Calculated properties

With r2SCAN+rVV10, we obtain for a full inhibitor layer of aniline (bound by aniline → C6H6N* + ½ H2) on bare (111) face of rhodium (0.99 nm² cell, 3.0 molecules per nm²) (remark: this method missed its lab check on layers' densities and losses) an average ΔE of reaction per molecule of -1.52 eV. Calculations on a full inhibitor layer of aniline (bound by aniline + OH* → C6H6N* + H2O) on GaN(0001) fully covered by OH and H2O in a 3:1 ratio, one per top Ga site (1.05 nm² cell, 2.9 molecules per nm²) with HSE06-D3(BJ)//r2SCAN+rVV10 (remark: r2SCAN+rVV10 missed its lab check on layers' densities and losses; sensitive to the site; some protons have moved; the slab has a lower form; this layer may not form) yield an average ΔE of reaction per molecule of -0.04 eV. With rev-vdW-DF2//r2SCAN+rVV10, we obtain for a full inhibitor layer of 3-hexyne (bound by hexyne → C6H9* + ½ H2) on bare cubic TaN(100), distorted (1.54 nm² cell, 3.2 molecules per nm²) (remark: r2SCAN+rVV10 missed its lab check on layers' densities and losses; its electronic state is in doubt) an average ΔE of reaction per molecule of -1.79 eV. Calculations on a full inhibitor layer of butanethiol (bound by BuSH → C4H9S* + ½ H2) on bare (110) face of tungsten (1.48 nm² cell, 6.1 molecules per nm²) with r2SCAN+rVV10 (remark: this method missed its lab check on layers' densities and losses) yield an average ΔE of reaction per molecule of -2.55 eV.